Calculated properties

compound, system, theory, remark, result
reaction HCOOH* → HCO* + OH* on Ru(0001) precovered with 3.1 Me-amd per nm², "1.59 nm² cell, Me-amd: N,N'-dimethylacetamidinate", harmonic transition-state theory on optB88-vdW//rev-vdW-DF2, the same calculation in rev-vdW-DF2 missed its lab check on clean surfaces' barriers, log10 of the forward rate constant in s⁻¹ (200 °C) 6.0; log10 of the forward rate constant in s⁻¹ (300 °C) 6.9; log10 of the forward rate constant in s⁻¹ (400 °C) 7.6
the reaction Ir(MeCp)(chd)* + O* → Ir(MeCp)* + cyclo[CH(O)CHCH2CH2CHCH]* on Ir(211), "chd: 1,3-cyclohexadiene", harmonic transition-state theory on r2SCAN+rVV10//rev-vdW-DF2, "the same calculation in rev-vdW-DF2 missed its lab check on barriers; an adsorbate's ring lies on the surface, and has nearly left its metal; a much lower path may exist; only an estimate, as no saddle converged", "log10 of the forward rate constant in s⁻¹ (200 °C, per site at unit coverages) -18.7; log10 of the forward rate constant in s⁻¹ (300 °C, per site at unit coverages) -13.1; log10 of the forward rate constant in s⁻¹ (400 °C, per site at unit coverages) -9.2"